First-principles data

SiH₃SiH₂ dissociation into SiH₃ and SiH₂ on the Si-terminated (011) surface of PtSi (lattice axes b < a < c)
functional: rev-vdW-DF2
silicon–silicon distance in the transition structure (bond being broken): 2.64 Å
magnitude of the TS imaginary frequency with the slab atoms held fixed: 118 cm-1
net Bader charge of the adsorbate at the transition state: 0.41 e
ZPE difference between transition state and initial state: -0.04 eV